MGGAC predicts that CaAg₂Ga (11-20) (R-3m, #166) (11.3 Å film) has a work function φ of 3.9 eV.
r²SCAN gives rock-salt AmP (110) (10.0 Å film) a work function φ of 3.4 eV.
HSE12 gives MnHfSb₂ (10-10) (P-3m1, #164) (6.9 Å film) a work function φ of 4.8 eV.
LDA predicts that Pt₄AgZn₅ (110) (P4/mmm, #123) (8.0 Å film) has a work function φ of 4.6 eV.
vdW-DF-cx predicts that LaRuIn (10-10) (P-62m, #189) (19.3 Å film) has a work function φ of 2.1 eV.
HSE12s predicts that L12 VIr₃ (311) (5.7 Å film) has a work function φ of 4.7 eV.
optB86b-vdW gives the (001) surface of CoNiSi (Pnma) (14.0 Å film) a work function φ of 4.9 eV.
r²SCAN+D3(BJ)-ATM+SOC gives BaIrGa₂ (10-10) (P6₃/mmc, #194) (3.7 Å film) (remark: doubtful) a work function φ of 3.2 eV.
LDA predicts that Ni_{Pd} in a sheet of FePd₂O₆ (1 in 8) has a work function φ of 7.3 eV.
GGA-PBEsol predicts that Cu₅Zn₂Al (100) (I4/mmm, #139) (9.3 Å film) has a work function φ of 4.6 eV.
r²SCAN gives η-AuSn₄ (100) (Ccce, #68) (6.6 Å film) a work function φ of 4.2 eV.
HISS gives a film, in (110) orientation, of CaLaCuGa (about 10 Å thick, with Sr for the outermost Ca) a work function φ of 2.7 eV.